crystal; symmetry; case; functional; remark; result
zinc(II) oxide (ZnO); P6_3mc; wurtzite, (0001)[2-1-10] shear, all other stress components relaxed; RPBE; -; "true stress in shear at 1.4% strain 0.52 GPa; true stress in shear at 3.5% strain 1.30 GPa; true stress in shear at 7% strain 2.56 GPa; true stress in shear at 10.5% strain 3.74 GPa; true stress in shear at 14% strain 4.82 GPa; true stress in shear at 17.5% strain 5.75 GPa"
gaseous ReO2H; -; name: hydridodioxorhenium; B2GP-PLYP-D3(BJ)//ωB97X-D3(BJ); not checked against measurements; anion vertical detachment energy 2.47 eV
Mo(N(CH3)2)4(NH) adsorbed on Mo/N-terminated β-Mo2N(001); -; -; rev-vdW-DF2; -; "shortest Mo-Mo bond length at the adsorbate/surface interface 2.92 Å; smallest bond length between N of the adsorbate and Mo of the surface 2.01 Å; smallest bond length between H of the adsorbate and Mo of the surface 2.17 Å; longest Mo–N bond in the adsorbed species 2.48 Å; longest C–N bond in the adsorbed species 1.47 Å"
low quartz (silicon dioxide); -; Sc at the Si position, charge +1, spin 1, about C1 symmetry, nucleus: O with 2 Si at 1.61 Å, 2.57 Å from the atom with the most spin; PBEsol on HSE06 geometries; a lower, rearranged state exists; "isotropic hyperfine interaction with the oxygen-17 nucleus -9.18 MHz; b(¹⁷O) in A∥ = a + 2b -4.66 MHz; oxygen-17 quadrupole coupling constant (QCC) -4.86 MHz; Voronoi spin population of the atom 0.058 electrons"
4H-silicon carbide; -; P-N pair (P_Si–N_i), 4H polytype, charge +1, spin 1/2, on the quasi-cubic site of Si, about C1 symmetry, nucleus: Si with 4 C at 1.82 to 1.89 Å, 1.82 Å from the atom with the most spin; r2SCAN on HSE06 geometries; the isotropic part lacks core polarization; "²⁹Si isotropic hyperfine coupling constant 33.9 MHz; b(²⁹Si) (A∥ = a + 2b) 1.36 MHz"
AlF-covered Ir(211); -; in-plane cell area 1.09 nm²; optB88-vdW//rev-vdW-DF2; "not checked against measurements; lies above a mixture of thinner and denser layers in rev-vdW-DF2"; "coverage-averaged adsorption energy at 3.7/nm², per adsorbate, negative when stable -3.92 eV; coverage-averaged adsorption energy at 7.3/nm², per adsorbate, negative when stable -3.88 eV; coverage-averaged adsorption energy at 9.1/nm², per adsorbate, negative when stable -3.80 eV"
gaseous AsBr3; -; name: arsenic tribromide; r2SCAN-D4//ωB97X-D3(BJ); not checked against measurements; "AIE 9.59 eV; EA_v 0.76 eV; electron affinity E(optimized neutral) − E(optimized anion) 2.10 eV; anion vertical detachment energy 3.67 eV"
amorphous InGaZnO4 bearing 6.9 OH per nm², with adsorbed SiH2I2; -; adsorbed without dissociation, 0.86/nm²; rev-vdW-DF2//r2SCAN+rVV10; "not checked against measurements; one small patch, and a learned potential made the glass; the surface is metastable, as it has a lower form; at best metastable, as a reacted form is lower in r2SCAN+rVV10"; E_ad (negative values indicate attraction to the surface) -0.80 eV
the gas-phase dissociative ionization e⁻ + PMe2(NCO) → PMe(NCO) + CH3⁺ + 2 e⁻; -; -; CCSD(T)//ωB97X-D3(BJ); not checked against measurements; thermochemical threshold at 0 K 12.85 eV
C2H6 adsorbate on IrSi(011) with Si termination, indexed with axes b < a < c; -; -; rev-vdW-DF2; this method missed its lab check on binding energies; "ΔG of adsorption at 200 °C and a pressure of 10 Pa, harmonic adsorbate model 0.69 eV; ΔG of adsorption at 300 °C and a pressure of 10 Pa, harmonic adsorbate model 0.88 eV; ΔG of adsorption at 400 °C and a pressure of 10 Pa, harmonic adsorbate model 1.06 eV"
HZO (HfZrO4); Pc; hafnium–oxygen divacancy (Vac_Hf–Vac_O), polar orthorhombic phase, Hf and Zr in alternate (001) planes, charge -3, spin 1/2, on the O site with 2 Hf and 1 Zr at a mean 2.11 Å, about C1 symmetry, nucleus: O with 2 Hf at 2.11 to 2.24 Å and 2 Zr at 2.13 to 2.28 Å, 2.28 Å from the atom with the most spin; DD-PBE0 on HSE06 geometries; -; "isotropic hyperfine interaction with the oxygen-17 nucleus -16.5 MHz; b(¹⁷O) in A∥ = a + 2b -1.61 MHz; oxygen-17 quadrupole coupling constant (QCC) -1.20 MHz; Voronoi spin population of the atom 0.015 electrons"
amorphous In-Zn oxide (In:Zn = 1:3); -; "O atom (of a hydroxyl; neighbours Zn at 2.07 Å (which has 4 O), Zn at 2.13 Å (4 O), Zn at 2.24 Å (4 O); H at 0.988 Å; 0.99 Å from the defect) at interstitial H (charge -1; as a hydroxyl; nearest metals Zn at 2.2 Å, Zn at 2.4 Å, Zn at 2.4 Å, Zn at 2.4 Å and Zn at 2.4 Å)"; LAK on r2SCAN geometries; "such values missed their lab check; a learned potential made the glass; it may ionize in a larger cell; metals trap two of the electrons, and in HSE06 such forms are almost never as stable as charge +1"; "¹⁷O C_Q -5.42 MHz; asymmetry parameter η of the electric field gradient tensor 0.42"
a-In–Ga–Zn–O with cation ratio In:Ga:Zn = 1:1:4; -; "O atom (bonded to 1 Ga and 2 Zn; 3.77 Å from the defect) at interstitial H (charge +1; as a hydroxyl; nearest metals Ga at 2.5 Å, Zn at 2.5 Å, Zn at 2.6 Å, Zn at 2.7 Å and In at 2.8 Å)"; r2SCAN; "not checked against measurements; a learned potential made the glass; without the cell's charged background, about 0.2 eV higher per unit of positive charge; with the core hole its sign may differ"; "O 1s BE shift (initial state only) vs. mean O BE of the defect-free film 0.11 eV; initial-state O 1s core-level shift (CLS) from the same atom's binding energy in the pristine structure -0.13 eV"
free pair of neutral strontium and zirconium atoms; -; lowest electronic state found, relative to the separated-atom limit; scalar-relativistic PBE0; not checked against measurements; "pair interaction energy at an interatomic distance of 1.3 Å 60.47 eV; pair interaction energy at an interatomic distance of 1.4 Å 40.55 eV; pair interaction energy at an interatomic distance of 1.5 Å 27.21 eV; pair interaction energy at an interatomic distance of 1.6 Å 18.18 eV; pair interaction energy at an interatomic distance of 1.8 Å 7.983 eV; pair interaction energy at an interatomic distance of 2 Å 3.456 eV"
polar dissociation of an isolated SnHI2 molecule by electron impact to isomerized SnI2⁺ and H⁻; -; -; B2GP-PLYP-D3(BJ)//ωB97X-D3(BJ); not checked against measurements; thermochemical threshold at 0 K 9.20 eV
Ta(CH3)2Cl2* → Ta(CH3)Cl2* + CH3* on Si-terminated TaSi2(10-12); -; -; rev-vdW-DF2; "this method missed its lab check; the surface itself rearranges; the saddle has no imaginary mode on a rigid slab; the saddle is mainly another motion than the bond's breaking"; transition-state energy relative to the adsorbed reactant 0.26 eV
hydrogenated amorphous silicon nitride (SiN:H) with 20% H (modelled as Si44N62H26); -; reaction Si-N + HBr → Si-Br + H-N of one molecule with one Si-N bond, at one 1.79 Å bond picked for a low product and as typical, with the attacked Si bonded to 1 H and 3 N, and the leaving N to 1 H and 2 Si at angles of 109° and 136° to the bond; PBE0-D3(BJ) on r2SCAN+rVV10 geometries; "the glass is a bond-switching model; the molecule falls apart with no barrier"; theoretical E_g(Γ) of the product cell 6.00 eV
short-circuited TiB2/wz-AlN/TiB2 heterostructure (B-terminated electrodes, all layers (0001)-oriented); -; ferroelectric: 8 cation layers, single domain, electrodes: AlB2-type TiB2 strained to the ferroelectric, interfaces: abrupt; r2SCAN+rVV10; not checked against measurements; out-of-plane polarisation at the film centre normalised to the bulk value 102 %
scandium trialuminide (Al3Sc); Pm-3m; Li diffusing by the vacancy mechanism, Al-site species + V_Al pair, chemical-potential range cut off by elemental precipitation or spontaneous vacancies, stability against other compounds not imposed; r2SCAN; "this method missed its lab check; diffusion in real samples may be far faster"; "diffusion activation energy at the equilibrium vacancy concentration under Al-rich conditions 2.69 eV; diffusion activation energy at the equilibrium vacancy concentration under Sc-rich conditions 2.04 eV"
Si–Si scission by F⁻(aq) at SiHF-Si in a Si(100) cluster model (edge site, H-terminated Si10 cage); -; explicit solvation by 3 further H2O, 1 mol dm⁻³ etchant, by an associative mechanism; ωB97M-V/SMD//B3LYP-D4; this method missed its lab check; Gibbs free energy change from the separated reactants to the product complex at 25 °C -83.3 kJ/mol
gas-phase ion-pair formation e⁻ + tBu-dad → (CH3)2CNCHCHNC(CH3)3⁺ (rearranged) + CH3⁻ + e⁻; -; parent molecule: 1,4-di-tert-butyl-1,4-diazabutadiene; ωB97M-V//ωB97X-D3(BJ); not checked against measurements; thermochemical threshold at 0 K 8.14 eV
amorphous SiO2 on rutile SnO2(101); -; "O atom (bonded to 2 Si at 1.62 to 1.63 Å with an angle of 152°; 5.0 Å into the amorphous SiO2 from the interface) in a stack"; HSE06 ΔSCF; "atoms' shifts narrowly missed their lab check; one small model of the interface; includes this model's interface dipole"; core-level O 1s binding-energy shift (relative to the mean line inside the rutile SnO2) 1.19 eV
w-AlN with Mg at 12.5% of the metal sites and charge-balancing vacancies at 4.17% of the N sites; -; stress-free, Al42Mg6N46 SQS supercell, one configuration; r2SCAN; the same calculation in r2SCAN+rVV10 missed its lab check; "high-frequency relative permittivity ε_∞ perpendicular to c 4.40; high-frequency dielectric constant parallel to the c axis 4.65"
amorphous-phase Si2N2O; -; reaction Si-O + NH3 → Si-NH2 + H-O of one molecule with one Si-O bond, at one 1.67 Å bond picked for a low product, with the attacked Si bonded to 2 O and 2 N, and the leaving O to 2 Si at an angle of 89° to the bond, before the molecule comes; r2SCAN+rVV10; a learned potential made the glass; "attacked-Si Bader charge 3.14 e; Bader charge q(O) of the leaving atom -1.63 e"